Within PET-OMat-S (machine-learned potential), FeNi2Te4 [C2/m] (-1% isotropic strain within the (100) plane) is found to have an average volume per atom of 19.9 A^3/atom. C22H14N2O2S [C2/c] (+0.8% isotropic strain within the (100) plane) was studied in HSE06+D3(BJ) (remark: doubtful), where its hole eff. mass (directional harmonic avg.) equals 5.769 m₀. LiMnAu4Zn2 [P4/mmm] was studied in r²SCAN (remark: not the ground state), where its magnetic moment equals 0.54 μB/atom. calcium orthostannate (Ca2SnO4) [Pbam] (+3% equibiaxial strain in (010), other strain components zero) was studied in PBEsol, where its strain-induced change in total energy equals 19.72 meV/atom and its average in-plane stress (σxx + σyy)/2 (tensile > 0) equals 7.863 GPa. Within LDA, Co2Cu7Sn3 [P3m1] (remark: doubtful: it includes the strain energy of another functional's geometry) is found to have a heat of formation of 0.09 eV per atom. Within HSEsol, PuIn2 [Cmmm] (+2.25% biaxial strain in the (100) plane, other dimensions held) (remark: not the ground state; doubtful: the result may have an error that comes from the set-up or the analysis) is found to have a largest local magnetic moment (spin contribution) of 5.036 μ_B. Experiment gives SrBi2O6 (P-31m) an optical gap of 2.0 eV (diffuse reflectance). Within MN12-SX, SrBi2O6 [P-31m] is found to have a calculated band-gap energy of 2.80 eV. Fe4ZnGa3 [R-3m] (-2.4% axial strain in the [1-100] direction) was studied in PBEsol, where its c lattice constant equals 19.88 angstrom, its ρ_calc equals 8.931 g/cc, its mean NN distance equals 2.441 angstrom, its smallest first-neighbour distance of gallium equals 2.438 angstrom, its largest Ga–ligand distance in the first coordination shell equals 2.497 angstrom and its avg. transverse strain εT equals 0.832 %. MgZnO2 [P3m1] (+1.5% uniaxial strain along [11-20]) was studied in rigid-ion Morse (force field), where its average volume per atom equals 11.9 A^3/atom. ReFeGe [P6_3/mmc] was studied in r²SCAN, where its DOS within ~0.2 eV of EF equals 0.807 states/eV per atom, its electron spin polarization in an energy window around EF equals -48.63 % and its largest local magnetic moment (spin contribution) equals 2.396 μ_B. Within r²SCAN, Fe3GaN [Cmcm] (+1.5% isotropic strain within the (001) plane) is found to have an average volume per atom of 11.1 A^3/atom. Within r²SCAN, Sc4RuPd2Zn [R-3m] is found to have a unit-cell edge length a of 4.624 angstrom, a c lattice constant of 22.81 angstrom, a ρ_calc of 6.595 g/cc and a mean NN distance of 2.779 angstrom.